AuCu3 in P63/mmc, Ni substituting for Cu, 1 in 18
functional: BEEF-vdW
remark: doubtful: it includes the strain energy of another functional's geometry
substitutional energy: 0.09 eV

Ta2CuO6 in P-1, #2, (100)-oriented surface, 14.6 Å film
functional: HSEsol
remark: not the ground state
largest atomic spin magnetic moment: 0.768 Bohr magnetons